First-principles data

Crystal; System; Method; Remark; log10(R_Ru(0001)/R_HfO2) for uptake at 150 °C; log10(R_Ru(0001)/R_HfO2) for uptake at 250 °C; log10(R_Ru(0001)/R_HfO2) for uptake at 350 °C
clean ruthenium (0001) versus OH-terminated amorphous HfO2 (6.7 OH/nm²); "initial uptake of tetrakis(dimethylamido)hafnium after the inhibitor N,N-dimethylaniline (100 Pa; a layer with a one-molecule gap in each cell wherever it stays), p_precursor = 10 Pa"; transition-state theory on rev-vdW-DF2//r²SCAN+rVV10 (no better than guessing on published processes); "this method missed its lab check on sticking probabilities; first steps on ideal surfaces, not a film's selectivity; one patch of a glass that a learned potential made; this approach missed its lab check on selectivity; uptake on Ru(0001) may be too high"; 0.0; 0.0; 0.2